First-principles data

cubic boron monoarsenide, Be–vacancy complex (Be_B–V_As), defect charge of 0 by r²SCAN (remark: such values missed their lab check; one k-point can split like atoms by about 0.3 eV) → initial-state As 3d core-level binding-energy shift relative to the perfect crystal, averaged over 3 atoms 2.7 Å from the defect center -0.64 eV, initial-state As 3d core-level binding-energy shift relative to the perfect crystal, averaged over 6 atoms 3.5 Å from the defect center 0.04 eV, initial-state As 3d core-level binding-energy shift relative to the perfect crystal, averaged over 3 atoms 4.1 Å from the defect center 0.09 eV